First-principles data

amorphous HfO2 with 6.7 OH per nm², carrying the product of MoF6 → MoF5* + F* (with one of the surface's O pulled off it and onto the Mo in the product's settled form), H2 adsorbed, 1.19 nm² cell; transition-state theory on rev-vdW-DF2//r2SCAN+rVV10 (remark: not checked against measurements; one patch of a glass that a learned potential made; the precursor's own reaction is doubtful); base-10 logarithm of the rate constant for desorption of the intact molecule in s⁻¹ at 450 °C: 13.1
SiO2(101) (α-cristobalite, 4.9 Si-H/nm²), tricarbonyl(trimethylenemethane)ruthenium adsorbed, in-plane cell area 1.63 nm²; transition-state theory on ωB97M-V//r2SCAN+rVV10 (remark: not checked against measurements); base-10 logarithm of the rate constant for desorption of the intact molecule in s⁻¹ at 150 °C: 12.6
amorphous Si3N4 with 4.3 NH2 and 4.3 NH per nm², bis(tert-butylimido)bis(dimethylamido)molybdenum adsorbed on a full inhibitor layer of acetylacetone (enol) (bound by Hacac + NH2* → C5H7O2* + NH3; 3.4 per nm²), less one molecule per cell,, 1.16 nm² cell; transition-state theory on rev-vdW-DF2//r2SCAN+rVV10 (remark: not checked against measurements; crowded by its periodic images; one patch of a glass that a learned potential made; the slab has a lower form; with estimated vibrations); base-10 logarithm of the rate constant for desorption of the intact molecule in s⁻¹ at 150 °C: 11.7
amorphous Al2O3 with 7.2 OH per nm², bis(tert-butylimido)bis(dimethylamido)molybdenum adsorbed on a full inhibitor layer of butylphosphonic acid (bound by BuPO3H2 + OH* → PC4H10O3* + H2O; 5.4 per nm²), 1.11 nm² cell; transition-state theory on r2SCAN+rVV10 (remark: not checked against measurements; crowded by its periodic images; one patch of a glass that a learned potential made; the reference layer relaxed to a lower form; the slab has a lower form; with estimated vibrations); base-10 logarithm of the rate constant for desorption of the intact molecule in s⁻¹ at 150 °C: 11.7
Ru (0001), bare, tetrakis(dimethylamido)hafnium adsorbed on a full inhibitor layer of hexanethiol (bound by HexSH → C6H13S* + ½ H2; 5.7 per nm²), less one molecule per cell,, in-plane cell area 1.57 nm²; transition-state theory on optB88-vdW//r2SCAN+rVV10 (remark: not checked against measurements; with estimated vibrations); base-10 logarithm of the rate constant for desorption of the intact molecule in s⁻¹ at 150 °C: 8.9; base-10 logarithm of the rate constant for desorption of the intact molecule in s⁻¹ at 250 °C: 10.9; base-10 logarithm of the rate constant for desorption of the intact molecule in s⁻¹ at 350 °C: 12.2
bare W(110), Mo(CO)6 adsorbed on a full inhibitor layer of methanesulfonic acid (bound by MeSO3H → CH3SO3* + ½ H2; 6.1 per nm²), less one molecule per cell,, 1.48 nm² cell; transition-state theory on optB88-vdW//r2SCAN+rVV10 (remark: not checked against measurements; the reference layer relaxed to a lower form; with estimated vibrations); base-10 logarithm of the rate constant for desorption of the intact molecule in s⁻¹ at 150 °C: 11.4; base-10 logarithm of the rate constant for desorption of the intact molecule in s⁻¹ at 250 °C: 12.4; base-10 logarithm of the rate constant for desorption of the intact molecule in s⁻¹ at 350 °C: 13.0
Mo (110), bare, bis(tert-butylimido)bis(dimethylamido)molybdenum adsorbed on a full inhibitor layer of butanethiol (bound by BuSH → C4H9S* + ½ H2; 5.9 per nm²), in-plane cell area 1.54 nm²; transition-state theory on optB88-vdW//r2SCAN+rVV10 (remark: not checked against measurements; with estimated vibrations); base-10 logarithm of the rate constant for desorption of the intact molecule in s⁻¹ at 150 °C: 10.2; base-10 logarithm of the rate constant for desorption of the intact molecule in s⁻¹ at 250 °C: 12.0
Si(100)-(2×1):H with one H per dimer atom, HfI4 adsorbed, in-plane cell area 1.18 nm²; transition-state theory on ωB97M-V//r2SCAN+rVV10 (remark: not checked against measurements); base-10 logarithm of the rate constant for desorption of the intact molecule in s⁻¹ at 150 °C: 11.3; base-10 logarithm of the rate constant for desorption of the intact molecule in s⁻¹ at 250 °C: 12.5
TiN (100), bare, bis(cyclopentadienyl)dihydridomolybdenum adsorbed on a full inhibitor layer of aniline (bound by aniline → C6H6N* + ½ H2; 4.5 per nm²), less one molecule per cell,, in-plane cell area 1.78 nm²; transition-state theory on optB88-vdW//r2SCAN+rVV10 (remark: not checked against measurements; with estimated vibrations); base-10 logarithm of the rate constant for desorption of the intact molecule in s⁻¹ at 150 °C: 9.9; base-10 logarithm of the rate constant for desorption of the intact molecule in s⁻¹ at 250 °C: 11.2; base-10 logarithm of the rate constant for desorption of the intact molecule in s⁻¹ at 350 °C: 12.2
Cu2O(100) with 5.6 bridging OH per nm² (a model of copper's native oxide), bis(ethylcyclopentadienyl)ruthenium adsorbed on a full inhibitor layer of acetic acid (bound by AcOH + OH* → C2H3O2* + H2O; 5.6 per nm²), 1.43 nm² cell; transition-state theory on r2SCAN+rVV10 (remark: not checked against measurements; with estimated vibrations); base-10 logarithm of the rate constant for desorption of the intact molecule in s⁻¹ at 150 °C: 11.9
amorphous Ta2O5 with 4.7 OH per nm², MoCl5 adsorbed on a full inhibitor layer of (dimethylamino)trimethylsilane (bound by SiMe3(NMe2) + H* → SiC3H9* + C2H7N; 3.9 per nm²), less one molecule per cell,, 1.27 nm² cell; transition-state theory on HSE06-D3(BJ)//r2SCAN+rVV10 (remark: not checked against measurements; one patch of a glass that a learned potential made; the slab has a lower form; with estimated vibrations); base-10 logarithm of the rate constant for desorption of the intact molecule in s⁻¹ at 250 °C: 11.4; base-10 logarithm of the rate constant for desorption of the intact molecule in s⁻¹ at 400 °C: 12.6
Cu (111), bare, HfCl4 adsorbed on a full inhibitor layer of ethanethiol (bound by EtSH → C2H5S* + ½ H2; 6.1 per nm²), in-plane cell area 1.48 nm²; transition-state theory on optB88-vdW//r2SCAN+rVV10 (remark: not checked against measurements; with estimated vibrations); base-10 logarithm of the rate constant for desorption of the intact molecule in s⁻¹ at 150 °C: 12.9